We ran optB88-vdW//r2SCAN+rVV10 on the reaction C-H* + RuO4 → C-(RuO4·H)* at a full inhibitor layer of butyl(dimethylamino)dimethylsilane (bound by SiMe2(nBu)(NMe2) + H* → SiC6H15* + C2H7N; 0.7 per nm²) on model SiOCH: methylated a-SiO₂, 2.8 Si-CH₃ nm⁻², 1.4 OH nm⁻² (A = 1.45 nm² per cell) (remark: not checked against measurements; one patch of a glass that a learned potential made; the slab may have a lower form) and found that its transition-state energy (relative to the separated reactants) is 0.82 eV, its activation barrier (from the adsorbed state) is 1.37 eV, its shift of the transition-state energy by the inhibitor (inhibited less uninhibited surface, each at its best site) is 0.13 eV and its reaction energy (from the separated reactants to the adsorbed products) is -0.65 eV.